Simulation summary

We ran r2SCAN on SiGe:Bi (F-43m, N_Bi = 8.7×10²⁰ cm⁻³, 3.7% of Ge sites) (ordered alloy, periodic dopants (q = 0, site sym. -43m), undoped r2SCAN cell) (remark: not checked against measurements) and found that its average first-shell distance around bismuth is 2.623 Å, its Bi offset from the regular lattice position is 0.00 Å and its average first-shell distance around the replaced atom in the undoped lattice is 2.402 Å.

We ran r²SCAN-D4/SMD//B3LYP-D4 on the aqueous etch step in which HF breaks the Si-N bond of Si(NH2)2-NH in silicon nitride modeled as the ring cluster Si(NH2)2NH(SiH2NH) (explicit solvation by 3 further H2O, 1 mol dm⁻³ etchant, by an associative mechanism) (remark: this method missed its lab check; probably overstates the barrier, as another protonated group would leave first; ωB97M-V's Si-N barriers are far below those from measured etch rates) and found that its Gibbs energy of activation at 25 °C taken as the largest increase from the reactants or any preceding minimum is 11.5 kJ/mol and its log10 of the pseudo-first-order Eyring rate constant per bond in s⁻¹ at 25 °C and 1 mol/L etchant is 10.8.

We ran RPBE ΔSCF on r²SCAN+rVV10 geometries on an N atom (in C6H18N3Sn; bonded to 2 C and Sn, and to Ru of the surface) of reacted Sn(NMe2)4 (split into C6H18N3Sn (on Ru) and C2H6N (on Ru)) on Ru(0001) slab with an ordered (2×2) overlayer of O adatoms in threefold hcp positions (¼ monolayer) (surface concentration Γ = 0.99 nm⁻²) (remark: not checked against measurements; other products may be lower) and found that its vacuum-referenced N 1s binding-energy shift (using the adsorbate-free surface work function) relative to N bonded to 2 C and Sn in gaseous Sn(NMe2)4 is -0.22 eV.

We ran LDA on monoclinic (P21/c) Hf0.5Zr0.5O2 where Gd and Ce occupy 6.25% and 3.12% of the cation sites and compensating vacancies occupy 1.56% of the O sites (fully relaxed Zr15Hf14Gd2CeO63 supercell, one special quasi-random structure) and found that its mean strain-clamped static permittivity, electronic plus ionic is 18.7, its minimum principal static dielectric constant (clamped, constant strain) is 15.8, its intermediate principal value of the clamped static dielectric tensor is 19.2 and its largest principal low-frequency dielectric constant, clamped (fixed strain) is 21.1.

When the (100) surface of body-centered cubic tungsten with 16.2 oxygen atoms per square nanometer randomly deposited and then annealed (arithmetic mean, n = 2 samples, simulation cell 161 Å² in area) is calculated with PBEsol + Boltzmann transport (remark: the same calculation in r2SCAN missed its lab check; the bare face reconstructs in this cell), the fraction of drift momentum lost in surface scattering, 1 - p (0 if specular) is 0.712 and the Δρ·d per surface, thick-film limit is 12.31 μΩ cm nm.

When the etch step *Hf + *OH + HF(g) + NH3(g) → *Hf-F + H2O(g) + NH3(g) (HF turning OH into H2O, with NH3 as the proton's relay) on hydroxylated (-111) surface of monoclinic HfO2, with 2.3 terminal OH, 2.3 bridging OH and 2.3 H2O per nm² (surface area of 1.31 nm² per cell) is calculated with ωB97M-V//r²SCAN+rVV10 (remark: not checked against measurements; a higher saddle may lie on the way; the product is barely a minimum; the saddle covers only a later part of the step; the saddle covers only part of the step), the reverse activation barrier relative to the adsorbed products is 0.05 eV.

We ran r2SCAN on the γ-line for a rigid shift of 1/3[1-100] on the (0001) plane of osmium (P63/mmc, hexagonal) (remark: not checked against measurements) and found that its unstable stacking energy, atoms relaxed only perpendicular to the fault plane is 1365 mJ/m², its position of the unstable stacking fault as a fraction of the slip vector (normal relaxation only) is 0.55, its ideal shear strength (atoms relaxed only normal to the slip plane) is 25.64 GPa and its generalized stacking fault energy (GSFE) at the end of the slip path, relaxed only normal to the fault plane is 825 mJ/m².

We ran B3LYP-D4/C-PCM on the first intermediate in the aqueous cleavage of the Ge-O bond of Ge(OH)3-OGe(OH)3 (a cluster model of GeO2) by HF (3 further explicit waters, etchant at 1 mol/L, associative path; at this point: adduct) and found that its distance between the central Ge and the leaving O is 1.892 Å, its interatomic distance between Ge and F in the new bond is 1.875 Å and its ∠(new ligand–central atom–leaving group) is 179 deg.

When a nearest-neighbor V_{C}–Ge_{Si} pair in 4H-silicon carbide (4H polytype, charge -1, spin 1/2, on the hexagonal site of C and the hexagonal site of Si, about C1 symmetry, nucleus: Si with 3 C at 1.88 to 1.91 Å, with the most spin) is calculated with r²SCAN on HSE06 geometries (remark: the isotropic part lacks core polarization), the A_iso(²⁹Si) is -468 MHz and the anisotropic HF interaction constant b for ²⁹Si (defined by A∥ = a + 2b) is -45.2 MHz.

We ran RPBE//rev-vdW-DF2 on the formation of SiBr2N(CH3)2* and an adsorbed bromine atom from SiBr3N(CH3)2* on silicon-terminated C49-type TiSi2(021) (Miller indices for a < c < b) and found that its apparent activation barrier, referenced to the gas-phase reactant is 1.03 eV.

We ran r2SCAN on a Ga atom (bonded to 5 O; 3.53 Å from the defect) at an O vacancy holding one H (charge +1; as H on metal; the missing O was bonded to 2 In and 2 Ga; nearest metals In at 2.0 Å, Ga at 2.3 Å, In at 2.3 Å, Ga at 2.4 Å and In at 2.9 Å) in amorphous In-Ga-Zn-O (In:Ga:Zn = 3:2:1) (remark: not checked against measurements; a learned potential made the glass; without the cell's charged background, about 0.2 eV higher per unit of positive charge; with the core hole its sign may differ) and found that its initial-state ΔBE(Ga 1s) vs. the Ga mean in the defect-free film is -0.15 eV and its defect-induced initial-state shift in the Ga 1s binding energy of the same atom is 0.02 eV.

When wurtzite-structure Al0.67Sc0.33N containing 2.08 at.% calcium and 2.08 at.% silicon relative to total cations (fully relaxed Al30Sc16SiCaN48 supercell, one special quasi-random structure) is calculated with r²SCAN+rVV10, the average AIM (Bader) charge of Al is 2.49 e, the average AIM (Bader) charge of Sc is 1.88 e, the average AIM (Bader) charge of Ca is 1.41 e, the average AIM (Bader) charge of Si is 3.13 e and the average AIM (Bader) charge of N is -2.28 e.

When the removal of one surface atom as SiH4(g) on bare 2×2-reconstructed Si(111) containing adatoms and rest atoms, following hydrogen adsorption to 15.6 × 10¹⁴ cm⁻² (surface area of 1.53 nm² per cell) is calculated with HSE06//r²SCAN+rVV10 (remark: not checked against measurements; a rebuilt layer, which a real surface needn't reach; an upper bound), the energy of removal at the most favourable site found, using surface ligands where any are needed is 0.50 eV.

We ran PBEsol on vacancy-compensated Mg-doped Pca2₁ Hf0.5Zr0.5O2, Mg on 3.12% of cation sites and vacancies on 1.56% of O sites (zero stress, one Zr16Hf15MgO63 SQS supercell, best unconstrained minimum-energy path found for switching 32 f.u.) (remark: not checked against measurements; its saddle is one of uniform reversal) and found that its barrier height for polarization switching is 42.7 meV per formula unit.

When Si segregated at the Σ5 (310)[001] symmetric tilt grain boundary in fcc Ir (1 solute atom per 0.94 nm²) is calculated with PBEsol (remark: the same calculation in r2SCAN missed its lab check), the lowest segregation energy, referenced to a substitutional site in bulk Ir (negative values favour segregation) is -0.86 eV.

When the reaction nPrCOOH → C4H7O2* + H* (nPrCOOH = butanoic acid) on amorphous Al2O3 with 7.2 OH/nm² (A = 1.11 nm² per cell) is calculated with ωB97M-V//r²SCAN+rVV10 (remark: not checked against measurements; one patch of a glass that a learned potential made; other bonds change too; the slab has a lower form), the reaction energy to the adsorbed products, relative to the separated reactants is -1.67 eV.